When La2Rh2Sn (P4/mbm, tetragonal) is calculated with PBE, the volume is 23.6 Å³ per atom.